DFT results

When KCl (P63/mmc) is calculated with r2SCAN, the shear modulus is 10 GPa and the Young's modulus E is 25 GPa. In the lab, KCl (Fm-3m) shows a Young's modulus of 24 GPa (single crystal, 298 K, forged). In the lab, KCl (rock salt, Fm-3m) shows a shear modulus of 9.5 GPa (295 K, Hill average from single-crystal elastic constants, ultrasonic pulse).
When NbVTcRu (F-43m) is calculated with PBEsol, the shear modulus is 101 GPa and the Young's modulus E is 270 GPa.
We ran r2SCAN on ScHfCu (I4mm) and found that its shear modulus is 44 GPa and its Young's modulus E is 114 GPa.
When WSi12P6 (R-3) is calculated with r2SCAN, the shear modulus is 30 GPa and the Young's modulus E is 79 GPa.